First-principles data

Task: estimate the optB88-vdW//r²SCAN+rVV10 result for the reaction O-H* + SiH2(NEt2)2 → O-SiH2(NEt2)* + HNEt2 (SiH2(NEt2)2 = bis(diethylamino)silane) on amorphous SiO2 surface bearing 4.1 OH groups per nm² (slab cell with a surface area of 1.45 nm²) (remark: r2SCAN+rVV10 missed its lab check on barriers; one patch of a glass that a learned potential made; the reference surface relaxed to a lower form; the slab has a lower form).
Answer: activation barrier from the adsorbed state 0.26 eV and transition-state energy referenced to the reactants at infinite separation -1.20 eV

Task: estimate the RPBE//r²SCAN+rVV10 result for the etch step (*Si)2(*SiCl)SnCl + HCl(g) → (*Si)2SnCl2 + *SiHCl (HCl breaking the Sn-Si dimer bond; Sn in place of the reacting Si atom) on Si(100)-(2×1), with one Cl on each dimer atom (1.18 nm² cell) (remark: r2SCAN+rVV10 missed its lab check on barriers).
Answer: activation energy from the adsorbed state 2.16 eV, ΔE‡ measured from the separated reactants 2.18 eV and backward barrier 1.16 eV